With r2SCAN+SOC, we obtain for tetragonal N1 Nb2 Zr1(1 0 1) [P4/nmm] (9.4 Å thick film) a N(E) within ~0.2 eV of EF of 0.816 states/eV per atom. With HSE06, we obtain for tetragonal Hf5 Rh1 Sb2(1 0 0) [I4/mcm] (10.9 Å thick film) a N(E) within ~0.2 eV of EF of 0.636 states/eV per atom. Calculations on the (010) surface of V5Mn6Ge [Cmmm] (12.0 Å film) with PBEsol (remark: doubtful) yield a N(E) within ~0.2 eV of EF of 0.830 states/eV per atom, a DOS spin polarization near EF of -12.85 % and a max. atomic spin moment ms of 1.446 μB. Calculations on tetragonal Fe1 Nb2(1 0 0) [I4/mmm] (4.7 Å thick film) with PBEsol yield a N(E) within ~0.2 eV of EF of 1.064 states/eV per atom, a DOS spin polarization near EF of -5.62 % and a max. atomic spin moment ms of 2.292 μB. Calculations on the (100) surface of YPdBC [P4/nmm] (5.6 Å film) with BEEF-vdW yield a N(E) within ~0.2 eV of EF of 0.368 states/eV per atom. Calculations on tetragonal Al3 Co2 Ru1(1 1 0) [P4/mmm] (6.1 Å thick film) with HSE06 (remark: doubtful: the cells may be in different spin or electronic states, so their differences needn't come from the stated change) yield a N(E) within ~0.2 eV of EF of 0.318 states/eV per atom. Calculations on a (101̄0)-cut slab of Al1 La3 Pd6 Zn2 (ca. 10 Å thick, in the ordered crystal's own setting, outermost La sites occupied by Sc) with r2SCAN (remark: doubtful: the cells may differ in a second way, such as a distortion that only some of them made, so their differences needn't come from the stated change) yield a N(E) within ~0.2 eV of EF of 0.438 states/eV per atom. Calculations on hexagonal P1 Te1 Y2(112̄0) [P6₃/mmc] (4.1 Å thick film) with r2SCAN+SOC yield a N(E) within ~0.2 eV of EF of 0.516 states/eV per atom. Calculations on tetragonal Hf1 Sb1 Y1 [P4/nmm] with HSE12s yield a N(E) within ~0.2 eV of EF of 0.684 states/eV per atom. With LDA, we obtain for the (110) surface of V2Sn [I4/mmm] (11.4 Å film) a N(E) within ~0.2 eV of EF of 1.218 states/eV per atom. With r2SCAN, we obtain for tetragonal Ba1 P2 Rh1 Ti1(1 0 0) [I4̄m2] (3.9 Å thick film) a N(E) within ~0.2 eV of EF of 0.657 states/eV per atom. Calculations on orthorhombic In1 S1 Y3(1 0 0) [Cmcm] (7.8 Å thick film) with r2SCAN yield a N(E) within ~0.2 eV of EF of 0.727 states/eV per atom. With LDA, we obtain for orthorhombic Cd6 S1 Se5(1 0 0) [Cmmm] (8.4 Å thick film) a N(E) within ~0.2 eV of EF of 0.312 states/eV per atom. With HSE06, we obtain for tetragonal Ag1 Bi1 Sn1(1 0 0) [I4mm] (5.0 Å thick film) (remark: doubtful) a N(E) within ~0.2 eV of EF of 0.308 states/eV per atom. With r2SCAN, we obtain for V3Rh2 [I4/mmm] a N(E) within ~0.2 eV of EF of 1.105 states/eV per atom. Calculations on the (101) surface of MoIr2 [I41/amd] (7.6 Å film) with SCAN+rVV10 yield a N(E) within ~0.2 eV of EF of 0.997 states/eV per atom.